Simulation summary

[r2SCAN molecular dynamics] HCl-modified H-Si(110) (originally one H on each top Si, 3.2 HCl/nm² added), recoil ejection of H from the surface, one trajectory with 4.168 eV imparted along the outward normal to H lying 0.97 Å below the uppermost atom and held to the surface by 1 H-Si bond, 1.25 nm² surface cell at 0 K: attractive force drawing H back to the surface after 1.95 fs = 2.11 eV/Å, attractive force drawing H back to the surface after 4.18 fs = 3.00 eV/Å, attractive force drawing H back to the surface after 7.2 fs = 1.78 eV/Å, attractive force drawing H back to the surface after 11.71 fs = 0.61 eV/Å, attractive force drawing H back to the surface after 19.15 fs = 0.13 eV/Å, attractive force drawing H back to the surface after 29.19 fs = 0.04 eV/Å